HfScN2 (P4/nmm), 2 + 2 superlattice by PBE → average volume per atom 12 Å3/atom
tetragonal Al<sub>6</sub>SnAu (P4/nmm, #129), SL with (m, n) = (2, 2) by PET-OMat-S (machine-learned potential) → average volume per atom 18 Å3/atom
hexagonal WTeSe (P6<sub>3</sub>mc, #186) by LDA → average volume per atom 22 Å3/atom
rhombohedral InGaSbBi (R3m, #160), SL with (m, n) = (1, 1) by PET-MAD-S 1.6 (machine-learned potential) → average volume per atom 34 Å3/atom
MoWGe2Si2 (Cmmm), 1 + 1 superlattice by r2SCAN → average volume per atom 14 Å3/atom
Ta2CN (P-6m2), 1 + 1 superlattice by PBE → average volume per atom 11 Å3/atom
tetragonal LaPd<sub>2</sub>Ga<sub>2</sub> (P4/nmm, #129) by optB88-vdW → average volume per atom 20 Å3/atom
hexagonal WSiC<sub>2</sub> (P6<sub>3</sub>mc, #186) by PET-OMat-S (machine-learned potential) → average volume per atom 12 Å3/atom